We ran LDA on Mg3Cd3S3Te2Se (P31m) (remark: doubtful: it includes the strain energy of another functional's geometry) and found that its energy relative to the composition-weighted average of MgCdSTe and MgCdSSe in their P3m1 forms is -1.716 meV atom⁻¹.